LiCrSe2 [R-3m]
functional: HISS
hole eff. mass (directional harmonic avg.): 0.508 mₑ
maximum spin magnetic moment on a single atom: 3.191 Bohr magnetons

HfTa5C6 [No. 123], neutral Hf antisite on the Ta site (site 2 of 3), 48-atom simulation cell
functional: r2SCAN+SOC
density of states within about 0.4 eV of the Fermi energy: 0.279 states/eV per atom

Co3Si [No. 194]
functional: rMS-RPBEl
density of states within about 0.4 eV of the Fermi energy: 0.945 states/eV per atom

Co3Zn (10-10) [No. 166], 6.5-Å-thick slab
functional: PET-OMat-S (machine-learned potential)
γ_surf: 1.89 J/m²

GaSeF [No. 58]
functional: OFR2
remark: doubtful: it includes the strain energy of another functional's geometry
formation energy: -1.43 eV per atom

VMoMnFeAl [No. 160]
functional: rMS-RPBEl
density of states within about 0.4 eV of the Fermi energy: 0.564 states/eV per atom

NaAlP2S6 [No. 43], neutral native Na interstitial, 40-atom cell, μ_i = μ_i(pure element)
functional: r2SCAN+D4
formation enthalpy: -0.29 eV

wurtz-stannite Li2CdGeS4 (1 1 0), 10.2-Å-thick slab
functional: DFT-LDA
ionisation energy: 6.08 eV

BaCoSi [No. 129]
functional: GGA-PBEsol
bulk modulus K: 29 GPa

Ca3AuAl3Ge2 [P31m]
functional: DFT-LDA
density of states within about 0.4 eV of the Fermi energy: 0.218 states/eV per atom

HgPF6Br, In substituting for Hg in a sheet, 25% In
functional: DFT-LDA
remark: doubtful
workfunction: 7.62 eV

KScSe2 (11-20) [No. 160], 9.8-Å-thick slab
functional: r²SCAN
electron affinity (EA): 2.77 eV